First-principles data

We ran r²SCAN+rVV10 on trimethylgallium adsorbed on a full inhibitor layer of (dimethylamino)trimethylsilane (bound by SiMe3(NMe2) → SiC5H14N* + ½ H2; 2.0 per nm²), less one molecule per cell, on bare Mo(110) (1.54 nm² cell) and found that its nearest-neighbour distance from the molecule's Ga to surface Mo is 2.71 Å, its height of the precursor's Ga relative to the undisturbed layer's topmost non-H atom is -2.6 Å and its net Bader charge on the adsorbed molecule is -0.64 e.